First-principles data

crystal	system	theory	remark	result
(001)-oriented monoclinic HfO$_{2}$ between (001)-oriented Ti$_{3}$AlC electrodes	Ti atom (bonded to 1 H at 2.03 Å, 2 C at 2.10 to 2.11 Å and 2 Al at 2.80 to 2.96 Å; bonded to the added H; 4.1 Å into the electrode from the electrode's other outer plane) at interstitial H (4.1 Å into the electrode from the electrode's outer plane) in a stack	PBEsol ΔSCF on r²SCAN geometries	atoms' shifts narrowly missed their lab check; one small model of the interface; the stack's own moments are left out	Ti 2p3/2 core-electron binding energy (CEBE) from the Fermi level, with one-line calibration to experiment 454.63 eV; Ti 2p core-level shift (CLS) referenced to the mean binding energy within the electrode in the absence of the defect 0.04 eV; initial-state component of the Ti 2p binding-energy shift, referenced to the average peak position inside the electrode in the defect-free structure 0.05 eV; contribution of final-state effects to the titanium 2p XPS shift from the mean peak position inside the electrode of the defect-free system -0.01 eV
bare C54-TiSi2(001)	surface Ti atom (bonded to 8 Si, and to O of the adsorbate; 0.1 Å above the adsorbate-free surface's top heavy atom; one of 2 alike) beside intact adsorbed Ti(OiPr)4, coverage 0.64 per nm²	r²SCAN ΔSCF on r²SCAN+rVV10 geometries	its lab check passed, but had no case like this; the thin slab distorts; the surface is metastable, as it has a lower form; its calibration, in a metal, may not carry over	E$_{B}$(Ti 2p3/2) (E$_{F}$ = 0, calibrated to one experimental line) 454.25 eV
(111) face of TiN with NH filling all positions of the missing next nitrogen layer	Ti atom (in I3Ti; bonded to 3 I, and to 3 N of the surface) of the adsorbed product of the step N-H* + TiI4 → N-TiI3* + HI, adsorbate coverage of 1.08 per nm²	RPBE ΔSCF on r²SCAN+rVV10 geometries	its lab check passed, but had no case like this; an idealized termination; its calibration, in a metal, may not carry over; the product may have lower forms; less sure for a transition metal in a compound	E$_{B}$(Ti 2p3/2) (E$_{F}$ = 0, calibrated to one experimental line) 455.34 eV
Ir(111) with one fcc-bound O atom per four top-layer Ir atoms (2×2 periodicity)	Ti atom (bonded to 4 F, and to O of the surface) of intact adsorbed TiF4, adsorbate coverage of 0.98 per nm²	r²SCAN ΔSCF on r²SCAN+rVV10 geometries	its lab check passed, but had no case like this; partly dissociated, with a bond stretched by over 18%; its calibration, in a metal, may not carry over; a bond of the surface opens; less sure for a transition metal in a compound	E$_{B}$(Ti 2p3/2) (E$_{F}$ = 0, calibrated to one experimental line) 456.27 eV
TiN(111)/Hf$_{0.5}$Zr$_{0.5}$O$_{2}$ (orthorhombic)/TiN(111) + 5.6 O/nm²	Ti atom (bonded to 2 N at 2.07 to 2.08 Å, 3 O at 2.11 to 2.58 Å and 1 Cl at 2.35 Å; bonded to the added Cl; in the electrode's outer plane that the polarization points towards) at Cl on N's site (0.9 Å into the electrode from the electrode's outer plane that the polarization points towards) in a stack	r²SCAN ΔSCF	atoms' shifts narrowly missed their lab check; one small model of the interface; the oxide has a head-to-head domain wall	Ti 2p3/2 core-electron binding energy (CEBE) from the Fermi level, with one-line calibration to experiment 454.30 eV; Ti 2p core-level shift (CLS) referenced to the mean binding energy within the electrode in the absence of the defect -0.85 eV